First-principles data

Crystal  Space group  Case  Theory  Remark  Result
BeZnGe2As4  I-42m  Al on Ge's site  r2SCAN with HSE06 band edges  -  acceptor ionization energy (0/−) 0.02 eV; trap depth Ec − Et (0/−) 0.44 eV
monoclinic ordered MgSnAs1.5P0.5  #5  interstitial hydrogen  HSE  -  trap level Et − Ev (+/−) 1.24 eV; trap depth Ec − Et (+/−) 0.24 eV
CaAl2Si2-type BaCd2As2  P-3m1  As on Cd's site  HSE  further charges may be stable  trap level Et − Ev (+/0) 0.98 eV; donor ionization energy (+/0) 0.00 eV
tetragonal PtFeTi2Sb2  #122  platinum vacancy  r2SCAN with HSE06 band edges  further charges may be stable  trap level Et − Ev (0/2−) 1.23 eV; trap depth Ec − Et (0/2−) 0.37 eV
AgNiSbS3  P212121  Ni on Ag's site  r2SCAN with HSE06 band edges  -  trap level Et − Ev (+/0) 0.87 eV; donor ionization energy (+/0) 0.85 eV; acceptor ionization energy (0/−) 1.40 eV; trap depth Ec − Et (0/−) 0.33 eV
orthorhombic Sn2MgO3  #62  tin on the magnesium site  HSE  -  trap level Et − Ev (2+/0) 0.60 eV; trap depth Ec − Et (2+/0) 1.02 eV
trigonal SrGeTeO6  #149  interstitial hydrogen  HSE  -  trap level Et − Ev (+/−) 4.08 eV; trap depth Ec − Et (+/−) 1.04 eV
tetragonal ordered AgGa0.5Al0.5S2  #82  gallium on the silver site, on the 2a site, fractional coordinates 0, 0, 0  HSE  further charges may be stable  trap level Et − Ev (2+/+) 1.50 eV; trap depth Ec − Et (2+/+) 1.21 eV; trap level Et − Ev (+/0) 1.51 eV; donor ionization energy (+/0) 1.20 eV